Computed values

## free-standing (011) slab of monoclinic (P21/c) Hf$_{0.5}$Zr$_{0.5}$O$_{2}$ with 8 cation layers, alternating Hf and Zr planes, 1 NH$_{3}$ adsorbed per 38 Å² cell on each surface
r2SCAN+rVV10 results
remark: not checked against measurements; sensitive to the arrangement of H
ECoN in cation layer 1 (numbered from the side with the higher vacuum level): 5.8
ECoN in cation layer 2 (numbered from the side with the higher vacuum level): 6.6
ECoN in cation layer 3 (numbered from the side with the higher vacuum level): 6.8
ECoN in cation layer 4 (numbered from the side with the higher vacuum level): 6.7
ECoN in cation layer 5 (numbered from the side with the higher vacuum level): 6.7
ECoN in cation layer 6 (numbered from the side with the higher vacuum level): 6.8